First-principles data

Mg<sub>2</sub>Ti<sub>2</sub>KrF<sub>14</sub> (space group P-1) / r2SCAN / mean sound velocity (Debye average) 2.41 km/s / maximum sound velocity over all directions 5.63 km/s / slowest speed of sound in any crystal direction 1.35 km/s / polycrystalline acoustic impedance 10.4 MRayl / Cahill's glass limit of the phonon thermal conductivity at room temperature 0.70 W/m-K
cristobalite-type BAsO<sub>4</sub> / r2SCAN / mean sound velocity (Debye average) 3.97 km/s / maximum sound velocity over all directions 6.31 km/s / slowest speed of sound in any crystal direction 2.88 km/s / polycrystalline acoustic impedance 20.9 MRayl / Cahill's glass limit of the phonon thermal conductivity at room temperature 1.21 W/m-K